Compound & Space group & System & Method & Result \\
\hline
orthorhombic W2MoSi6 & Fmmm, #69 & (010) surface, 11.8 Å film & PBE & average nearest-neighbor distance 2.566 Å; film thickness (nucleus to nucleus) 10.32 Å; closest atom–atom distance 2.526 Å \\
CdPb2Br6 & - & two-dimensional crystal & r2SCAN & average nearest-neighbor distance 2.863 Å; separation of the outermost nuclei along the surface normal 3.231 Å; a-axis lattice constant 7.465 Å; mean separation ⟨d⟩ between lead and its 6 closest neighbors 3.051 Å; mean separation ⟨d⟩ between cadmium and its 6 closest neighbors 2.809 Å \\
trigonal PtS2 & P-3m1, #164 & two-dimensional crystal, 3 layers & PBE+D3(BJ) & average nearest-neighbor distance 2.392 Å; separation of the outermost nuclei along the surface normal 11.90 Å; average layer spacing d_avg 4.723 Å \\
rhombohedral InSbTe3 & R3m, #160 & two-dimensional crystal, 2 layers & PBE+D3(BJ) & average nearest-neighbor distance 2.980 Å; separation of the outermost nuclei along the surface normal 16.94 Å; average layer spacing d_avg 9.820 Å \\
1T-HfSe2 & P-3m1, #164 & two-dimensional crystal, 4 layers & PBE+D3(BJ) & average nearest-neighbor distance 2.671 Å; separation of the outermost nuclei along the surface normal 21.43 Å; average layer spacing d_avg 6.085 Å \\
CeIr2Si2 & I4/mmm & (100) surface, 4.1 Å film & PBEsol & average nearest-neighbor distance 2.422 Å; film thickness (nucleus to nucleus) 2.521 Å; closest atom–atom distance 2.319 Å \\
monoclinic ZrTi5N6 & C2/m, #12 & (100) surface, 19.5 Å film & PBE & average nearest-neighbor distance 2.104 Å; film thickness (nucleus to nucleus) 17.49 Å; closest atom–atom distance 2.047 Å \\
monoclinic TiWGa6 & C2/m, #12 & (010) surface, 3.8 Å film & PBE & average nearest-neighbor distance 2.594 Å; film thickness (nucleus to nucleus) 2.765 Å; closest atom–atom distance 2.505 Å \\
hexagonal WSiC2 & P6_3mc, #186 & (11-20) surface, 4.6 Å film & PBEsol & average nearest-neighbor distance 1.874 Å; film thickness (nucleus to nucleus) 3.206 Å; closest atom–atom distance 1.818 Å \\
W & - & slab cut parallel to the (001) plane, about 14 Å thick, with Au for the outermost W & LDA & average nearest-neighbor distance 2.714 Å; separation of the outermost nuclei along the surface normal 12.59 Å; minimum distance d_min from a substitution site to any atom in the rest of the slab 2.798 Å \\
orthorhombic In2AlN3 & Cmc2_1, #36 & (100) surface, 15.3 Å film & PBEsol & average nearest-neighbor distance 1.971 Å; film thickness (nucleus to nucleus) 13.38 Å; closest atom–atom distance 1.878 Å \\
monoclinic Ag & C2/m, #12 & (100) surface, 5.9 Å film & PBE & average nearest-neighbor distance 2.850 Å; film thickness (nucleus to nucleus) 4.194 Å; closest atom–atom distance 2.850 Å \\